DFT results

At the TM level, the Ti-Au-In compound TiAu$_3$In$_2$ (space group P4/mmm) shows a density of states within about 0.2 eV of the Fermi level of 0.410 states/eV per atom, a spin polarisation near the Fermi level of 16.37 % and a largest spin moment on one atom of 0.655 μB.

At the DFT (r2SCAN) level, the calcium gallium silicide CaGa$_2$Si$_2$ (space group P6$_3$/mmc) (using the CaAl$_2$Si$_2$ cell parameters) (remark: doubtful) shows a density of states within about 0.2 eV of the Fermi level of 0.204 states/eV per atom.

At the hybrid DFT (HSE06) level, the Ca-La-Au-In compound CaLaAuIn (space group F-43m) shows an elastic constant C44 of 29.76 GPa, a Poisson's ratio (Hill average) of 0.333, a longitudinal speed of sound in a polycrystal of 3.250 km/s, a transverse speed of sound in a polycrystal of 1.628 km/s and an elastic Debye temperature of 179.3 K.

At the PET-MAD-S 1.6 (machine-learned potential) level, ordered CsLiS$_{0.5}$Se$_{0.5}$ (space group P4mm) shows a volume of 27 Å³ per atom.

At the DFT-PBEsol level, SrNiGe2 (space group R-3m) shows a density of states within about 0.2 eV of the Fermi level of 0.333 states/eV per atom, a mean Fermi velocity of 6.640 10⁵ m/s, a Drude plasma energy (mean over directions) of 4.609 eV, a Drude plasma energy (in the basal plane) of 5.076 eV, a Drude plasma energy (along c) of 3.494 eV and a resistivity times mean free path, ρλ (mean over directions) of 16.42 10⁻¹⁶ Ω m².

At the SOGGA level, the barium strontium zirconium oxide Ba$_2$Sr$_4$ZrO$_8$ (space group I4/mmm) shows a mean electronic relative permittivity of 3.826, a long-wavelength refractive index (mean over directions) of 1.956 and a birefringence (extraordinary less ordinary index) of -0.002.

According to HISS, SrRu2P2 (space group I4/mmm) has a computed band gap of 0.0 eV.

At the HSEsol level, Al$_2$NP (space group R3m) (-1.5% equibiaxial strain in (0001)) shows a volume of 14 Å³ per atom.

According to DFT-PBEsol, Ti2MoB2 (space group P4/mbm) has a bulk modulus of 233 GPa.

At the DFT (r2SCAN) level, the Co-Ag-Zn compound CoAg$_3$Zn$_4$ (space group P4/mmm) (remark: doubtful) shows a lattice constant c of 13.98 Å.

According to vdW-DF2, the Ca-La-Zn-In compound CaLaZn$_3$In (space group P3m1) has a formation energy of -0.4 eV per atom.

At the DFT-PBEsol level, ordered AgInSe$_{0.5}$S$_{1.5}$ (space group C2) (+0.5% equibiaxial strain in (001)) shows a volume of 25 Å³ per atom.

According to DFT (r2SCAN), the Ti-Ta-Al compound Ti$_2$TaAl (space group Fm-3m) has a resistivity at 300 K of 40 μΩ cm.

At the DFT (r2SCAN) level, Ca$_2$SbH (space group P4/nmm) shows a formation energy of -1.0 eV per atom.

At the HSEsol level, the Sr-Ga compound SrGa$_6$ (space group P4/mmm) shows a volume of 20 Å³ per atom.

According to hybrid DFT (HSE06), the calcium rhodium aluminum silicide CaRhAl$_4$Si$_2$ (space group P4/mmm) has a density of states within about 0.2 eV of the Fermi level of 0.135 states/eV per atom.